Crystal & Space group & Case & Method & Remark & Result \\
\hline
Cs2Sr2Te3 (cesium strontium telluride) & R-3m & - & G0W0@r2SCAN (with r2SCAN's spin-orbit coupling added) & - & calculated lowest direct G₀W₀ quasiparticle gap including SOC 2.90 eV; lowest direct bandgap relative to the fundamental bandgap (one-shot GW with spin-orbit interaction) 0.06 eV \\
NaPd3P6 (sodium palladium phosphide) & C2/c & - & DFT-PBEsol & - & magnetic moment per atom 0.00 μB/atom \\
ZnIn3S4 (zinc indium sulfide) & P3m1 & - & r2SCAN+rVV10 & - & rigidity modulus 15 GPa; E 39 GPa \\
ScCoSi (scandium cobalt silicide) & Pnma & - & DFT-r2SCAN & - & magnetic moment per atom 0.00 μB/atom \\
Ti2V2AlC3 & P63/mmc & - & DFT-r2SCAN & - & calculated VBM–CBM gap 0.00 eV \\
Ta2C (tantalum carbide) & P3m1 & (0001) face & DFT-r2SCAN & - & specific surface energy 2.85 J/m2 \\
Y2NiOs3Si4 (yttrium nickel osmium silicide) & P-4m2 & neutral yttrium vacancy & DFT-r2SCAN & - & change in total cell magnetization due to one vacancy 0.00 μ_B \\
TiAgB (titanium silver boride) & P-3m1 & - & DFT-r2SCAN & - & rigidity modulus 83 GPa; E 207 GPa \\
Na2Zr10Bi2N5 & I-4m2 & - & DFT-r2SCAN & - & magnetic moment per atom 0.00 μB/atom \\
Ba4As2Te & I-42d & - & DFT-HSE06 & - & calculated VBM–CBM gap 1.76 eV \\
Ni4O3 (nickel oxide) & P2/m & - & DFT-r2SCAN & - & calculated density 6.99 g/cm3; ΔE vs. competing phases 162 meV/atom; E_coh 4.72 eV/atom; DOS at EF 0.11 per eV per atom \\
K4AgAsSe & R3m & (11-20) face & r2SCAN+rVV10 & - & specific surface energy 0.36 J/m2 \\
SnB3O6 & Pa-3 & - & DFT-r2SCAN & - & rigidity modulus 9 GPa; E 20 GPa \\
LuSc2WRu4 intermetallic & I4/mmm & - & DFT-r2SCAN & - & V/N 16.2 Å^3/atom \\
Mg2HgCdS4 & I-42m & - & DFT-HSE06 & - & V/N 24.1 Å^3/atom \\
Ho3As5O12 & R3 & (4-3-11) surface & DFT-r2SCAN & perhaps lowered by a distortion & specific surface energy 0.74 J/m2 \\
Nb3Sb2Te5 & I-43m & neutral Sb vacancy, Sb-rich & r2SCAN+rVV10 & - & formation enthalpy 2.21 eV \\
Cs8Hf2Zr2Ti11GeO35Te & P1 & - & DFT-r2SCAN & - & calculated density 4.36 g/cm3; ΔE vs. competing phases 44 meV/atom; E_coh 6.14 eV/atom \\
Sc2Te3 (scandium telluride) & C2/m & - & GW (G0W0@r2SCAN) & - & calculated VBM–CBM gap 1.07 eV \\
Cs2NiAs2 (cesium nickel arsenide) & Cmcm & - & DFT-r2SCAN & - & formation energy per atom -0.55 eV/atom \\
CuMnS2 & I-42d & (100) surface & DFT-r2SCAN & - & specific surface energy 0.71 J/m2 \\
Ta3Sb (tantalum antimonide) & Pm-3n & - & DFT-r2SCAN & - & formation energy per atom -0.16 eV/atom \\
Zn15PdSn8O32 (zinc palladium tin oxide) & C2/m & - & HSEsol & - & calculated Eg (with SOC) 1.53 eV; calculated density 6.64 g/cm3; ΔE vs. competing phases 37 meV/atom \\
Cu3O4 (copper oxide) & P-1 & - & r2SCAN+U+rVV10 & - & V/N 11.9 Å^3/atom \\